compound; symmetry; method; remark; mean electron effective mass [m_e]
Ba₂F₂Te₂Zn; P4̄m2, No. 115; AK13; -; 0.41
AsCaClMg₃Se₂; Immm, No. 71; r²SCAN; -; 0.35
ordered Ga₀.₇₅Al₀.₂₅Sb₀.₅As₀.₅; Amm2, No. 38; mBEEF; -; 0.04
Ga₃Li₃Pd₂PtZr₃; Imm2, No. 44; optB88-vdW; doubtful; 1.37
CaSrZnN2; I4mm; r²SCAN; -; 0.37
BeS₄SeZn₄; R3m, No. 160; r²SCAN+D4; -; 0.21
Au₃NbS₂SeTe; Cm, No. 8; HISS; -; 0.34
Cu2AlInW4O16; C2; r²SCAN; -; 1.61
ZnSnPAs; R3m; HSE06; -; 0.07
ClFeLiO₆; P312, No. 149; r²SCAN+rVV10; doubtful; 3.92
MgTiO3; C2/m; SCAN+rVV10; doubtful; 1.56
BiCa₄ISe₂; I4/mmm, No. 139; r²SCAN; -; 0.34